According to GGA-PBEsol, NaLuCo4O8 [F-43m, No. 216] has a volume per atom of 10.2 Å3/atom. According to GGA-PBEsol, Sr5O4Se [C2/m, No. 12] (remark: doubtful) has a hole eff. mass (directional harmonic avg.) of 0.640 m_e. According to GGA-PBEsol, Pu2Co [P-62m, No. 189] (+1.2% biaxial strain in the (0001) plane) has a magnetic moment of 3.47 μB/atom. According to DFT-LDA, CoAu2In [Pmmm, No. 47] has a volume per atom of 15.5 Å3/atom. According to r²SCAN, CaPdSi [P21/c] has a θD^el of 328.7 K. At the GGA-PBEsol level, YCdAsO [P4/nmm, No. 129] (on the lattice of YZnAsO) shows a c13 of 73.67 GPa, a c33 of 144.9 GPa, a c44 of 48.01 GPa, a Voigt-Reuss-Hill Poisson ratio ν_VRH of 0.293, a vL (polycrystal) of 5.120 km s⁻¹ and a polycrystalline transverse sound velocity of 2.772 km s⁻¹. At the r²SCAN level, TiVWCo9 [R3m, No. 160] shows a mean density of states in a window of roughly ±0.4 eV centred on EF of 0.899 states/eV per atom. According to rSCAN, a sheet of ZrTe2 has a mean density of states in a window of roughly ±0.2 eV centred on EF of 0.241 states/eV per atom. At the r²SCAN level, Pt3IrGe4 [C2/m, No. 12] shows a mean density of states in a window of roughly ±0.2 eV centred on EF of 0.311 states/eV per atom. According to SevenNet-l3i5 (machine-learned potential), GaHfZr2N4 [P2/m, No. 10] has a lowest zone-center optical phonon frequency (negative if imaginary) of 47.11 cm-1. According to SOGGA, CdCoO2 [P4/nmm, No. 129] (remark: not the ground state) has a volume per atom of 11.2 Å3/atom. According to GGA-PBEsol, Ga2CuAgO4 [P-6m2, No. 187] has a formation energy per atom of -1.37 eV/atom. According to r2SCAN+SOC, Ni3Au2CuSn2 [Pm, No. 6] (+1.2% uniaxial strain along [100]) has a mean density of states in a window of roughly ±0.2 eV centred on EF of 0.535 states/eV per atom. At the MACE-MPA-0 (machine-learned potential) level, Sc3AuIn2 [P4/mmm] shows a K0 of 63 GPa. At the r²SCAN level, WNi4Al3 [I4/mmm, No. 139] (+1% uniaxial strain along [001]) shows a lattice parameter a of 4.167 Å, a c of 11.37 Å, a ρ_calc of 8.403 g/cm^3, a ⟨dNN⟩ of 2.510 Å, a distance from aluminum to the closest atom in its first coordination shell of 2.499 Å and a longest center-to-vertex distance in the Al coordination polyhedron of 2.946 Å. According to MACE-MPA-0 (machine-learned potential), Fe5Pt4Ni [Pmmm] has a K0 of 195 GPa.